First-principles data

According to r2SCAN meta-GGA, interstitial Ta in amorphous Si<sub>2</sub>N<sub>2</sub>O (for q = +1, averaged over cells with only the lowest-energy site of each counted) (remark: this method missed its lab check; a learned potential made the glass; the guest binds to a flaw of the glass in some cells) has a d<sub>NN</sub> of Ta of 1.89 angstrom.
At the r2SCAN meta-GGA level, Ta on Si's site at the C core of the 30° Shockley partial in SiC (F-43m) (Burgers vector 1/6⟨112⟩, line along ⟨110⟩, glide plane (111), core structure: glide set, with its core atoms paired along the line, one defect per 12.3 Å of line) shows a nearest-neighbour distance of Ta in the bulk, charge state +1 of 2.02 angstrom and a net charge on the tantalum atom from Löwdin population analysis, for the bulk defect with total charge +1 of 1.25 e.